We ran DFT (LDA) on Ba2Se3S (space group Pc) and found that its polycrystalline transverse sound velocity is 1.602 km s⁻¹ and its θD from the mean sound velocity is 172.9 K. We ran GFN1-xTB (tight binding) on In₆P₃SbAs₂ (space group P31m) and found that its polycrystalline transverse sound velocity is 1.843 km s⁻¹ and its θD from the mean sound velocity is 203.3 K. When Ba₃SrZr₄O₁₂ (space group Pm) is calculated with SevenNet-l3i5 (machine-learned potential), the polycrystalline transverse sound velocity is 3.658 km s⁻¹ and the θD from the mean sound velocity is 489.8 K. We ran PET-MAD-S 1.6 (machine-learned potential) on CsRbPtI6 (space group F-43m) and found that its polycrystalline transverse sound velocity is 1.086 km s⁻¹ and its θD from the mean sound velocity is 103.7 K. When Li₄ZnCd₃P₄ (space group P4̄3m) is calculated with PET-OMAD-S+D3(BJ) (machine-learned potential), the polycrystalline transverse sound velocity is 3.068 km s⁻¹ and the θD from the mean sound velocity is 396.2 K. We ran PET-OMat-S (machine-learned potential) on Pt₄Bi₃Sb₅ (space group R3) and found that its polycrystalline transverse sound velocity is 1.842 km s⁻¹ and its θD from the mean sound velocity is 211.1 K. When In3Al3As2PBi3 (space group Cm) is calculated with DFT-PBE, the polycrystalline transverse sound velocity is 2.040 km s⁻¹ and the θD from the mean sound velocity is 215.9 K. We ran PET-OMat-S (machine-learned potential) on SrEuSiGe₃ (space group Imm2) and found that its polycrystalline transverse sound velocity is 2.005 km s⁻¹ and its θD from the mean sound velocity is 230.3 K. When Sc2AlInN4 (space group Pmmm) is calculated with DFT-PBE, the polycrystalline transverse sound velocity is 5.070 km s⁻¹ and the θD from the mean sound velocity is 743.8 K. We ran PET-OMat-S+D3(BJ) (machine-learned potential) on K₂Na₂H₄SeS₃ (space group Cm) and found that its polycrystalline transverse sound velocity is 1.671 km s⁻¹ and its θD from the mean sound velocity is 206.1 K. We ran DFT (r2SCAN) on Be₁₀HfZr (space group P6/mmm) and found that its polycrystalline transverse sound velocity is 5.074 km s⁻¹ and its θD from the mean sound velocity is 762.9 K. We ran SevenNet-l3i5 (machine-learned potential) on MnFe3Co4P4 (space group Pm) and found that its polycrystalline transverse sound velocity is 2.837 km s⁻¹ and its θD from the mean sound velocity is 426.0 K. We ran Stillinger-Weber (force field) on Cd₆ZnHgSe₈ (space group P1) and found that its polycrystalline transverse sound velocity is 2.217 km s⁻¹ and its θD from the mean sound velocity is 244.6 K. When MgZnSi2O6 (space group R3) is calculated with rigid-ion Morse (force field), the polycrystalline transverse sound velocity is 4.229 km s⁻¹ and the θD from the mean sound velocity is 674.0 K. When Nb₆PtAu (space group Pm3̄) is calculated with DFT-PBE, the polycrystalline transverse sound velocity is 2.676 km s⁻¹ and the θD from the mean sound velocity is 342.7 K. When Cu₂Au₇Zn₃ (space group P6̄2m) is calculated with PET-OMAD-S (machine-learned potential), the polycrystalline transverse sound velocity is 1.299 km s⁻¹ and the θD from the mean sound velocity is 176.0 K.